Simulation summary

Task: estimate the r²SCAN+rVV10 result for a gain peak (mostly the O-H stretch of hydrogen-bonded OH bonded to Si) in the infrared difference spectrum (after less before, reacting groups only, field normal to the surface, 20 cm-1 line width) of the step O-MoOCl3* + H2O → O-MoOCl2(OH)* + HCl (earlier: MoOCl4 binds at O-H and loses Cl as HCl) on α-cristobalite SiO2(101) with 4.9 single silanols per nm² (1.6 nm² cell) (remark: not checked against measurements; the product may have lower forms).
Answer: per-cell gain in infrared absorption intensity, given as that of one equally tall line 260 km/mol